DFT results

With DFT-r2SCAN, we obtain for CeAg3F7 in Cm, no. 8 an electron density-of-states effective mass of 48 mₑ, a conduction band effective density of states N_c at room temperature of 8.4e+21 cm⁻³, an energy difference between the first and second conduction bands of 0.09 eV, an effective hole mass of 12 mₑ, a density of states effective mass of holes of 16 mₑ and an effective density of states in the valence band at room temperature of 1.6e+21 cm⁻³.
With r2SCAN+rVV10, we obtain for FrK5Cl6 in C2/m an electron density-of-states effective mass of 0.43 mₑ, a conduction band effective density of states N_c at room temperature of 7.1e+18 cm⁻³, an energy difference between the first and second conduction bands of 1.71 eV, an effective hole mass of 8.5 mₑ, a density of states effective mass of holes of 10 mₑ and an effective density of states in the valence band at room temperature of 7.9e+20 cm⁻³.
With r2SCAN+U, we obtain for CsNiIrF6 in Imma, no. 74 an electron density-of-states effective mass of 9.6 mₑ, a conduction band effective density of states N_c at room temperature of 7.5e+20 cm⁻³, a separation between the lowest conduction band and the next one of the same spin of 0.66 eV, an effective hole mass of 6.0 mₑ, a density of states effective mass of holes of 13 mₑ and an effective density of states in the valence band at room temperature of 1.2e+21 cm⁻³.
With r2SCAN+rVV10, we obtain for CsLaZn2Cl8 in R-3, no. 148 an electron density-of-states effective mass of 39 mₑ, a conduction band effective density of states N_c at room temperature of 6.1e+21 cm⁻³, an energy difference between the first and second conduction bands of 0.01 eV, an effective hole mass of 9.5 mₑ, a density of states effective mass of holes of 13 mₑ and an effective density of states in the valence band at room temperature of 1.1e+21 cm⁻³.
Calculations on Sr5CaSe6 in C2/m, no. 12 with r2SCAN+rVV10 yield an electron density-of-states effective mass of 0.97 mₑ, a conduction band effective density of states N_c at room temperature of 2.4e+19 cm⁻³, an energy difference between the first and second conduction bands of 0.58 eV, an effective hole mass of 0.81 mₑ, a density of states effective mass of holes of 1.6 mₑ and an effective density of states in the valence band at room temperature of 5.2e+19 cm⁻³.
Calculations on HgZn3Te4 in Pmn21 with r2SCAN+rVV10 yield an electron density-of-states effective mass of 0.095 mₑ, a conduction band effective density of states N_c at room temperature of 7.3e+17 cm⁻³, an energy difference between the first and second conduction bands of 0.29 eV, an effective hole mass of 0.67 mₑ, a density of states effective mass of holes of 0.85 mₑ and an effective density of states in the valence band at room temperature of 2e+19 cm⁻³.
Calculations on LiGdP2S6 in P-1, no. 2 with DFT-r2SCAN yield an electron density-of-states effective mass of 19 mₑ, a conduction band effective density of states N_c at room temperature of 2.1e+21 cm⁻³, a separation between the lowest conduction band and the next one of the same spin of 0.00 eV, an energy separation to the opposite-spin conduction band minimum of 0.17 eV, an effective hole mass of 2.2 mₑ and a density of states effective mass of holes of 1.9 mₑ.
Calculations on TlCuVCl5 in C2/c, no. 15 with r2SCAN+U+rVV10 yield an electron density-of-states effective mass of 4.7 mₑ, a conduction band effective density of states N_c at room temperature of 2.6e+20 cm⁻³, a separation between the lowest conduction band and the next one of the same spin of 0.00 eV, an energy separation to the opposite-spin conduction band minimum of 1.77 eV, an effective hole mass of 6.0 mₑ and a density of states effective mass of holes of 4.0 mₑ.
With r2SCAN+rVV10, we obtain for CsZnPuCl6 in P312, no. 149 an electron density-of-states effective mass of 12 mₑ, a conduction band effective density of states N_c at room temperature of 1e+21 cm⁻³, a separation between the lowest conduction band and the next one of the same spin of 0.01 eV, an energy separation to the opposite-spin conduction band minimum of 1.55 eV, a density of states effective mass of holes of 23 mₑ and an effective density of states in the valence band at room temperature of 2.7e+21 cm⁻³.
Calculations on RaYAgS3 in C2/m, no. 12 with r2SCAN+rVV10 yield an electron density-of-states effective mass of 0.52 mₑ, a conduction band effective density of states N_c at room temperature of 9.4e+18 cm⁻³, an energy difference between the first and second conduction bands of 0.53 eV, an effective hole mass of 0.79 mₑ, a density of states effective mass of holes of 1.3 mₑ and an effective density of states in the valence band at room temperature of 3.7e+19 cm⁻³.
With r2SCAN+rVV10, we obtain for KNpTe2 in R-3m, no. 166 an electron density-of-states effective mass of 0.72 mₑ, a conduction band effective density of states N_c at room temperature of 1.5e+19 cm⁻³, a separation between the lowest conduction band and the next one of the same spin of 0.37 eV, an energy separation to the opposite-spin conduction band minimum of 0.50 eV, an effective hole mass of 0.67 mₑ and a density of states effective mass of holes of 0.53 mₑ.
Calculations on Li4VCl6F in R3m, no. 160 with r2SCAN+U yield an electron density-of-states effective mass of 3.6 mₑ, a conduction band effective density of states N_c at room temperature of 1.7e+20 cm⁻³, a separation between the lowest conduction band and the next one of the same spin of 1.42 eV, an energy separation to the opposite-spin conduction band minimum of 1.21 eV, an effective hole mass of 5.0 mₑ and a density of states effective mass of holes of 5.3 mₑ.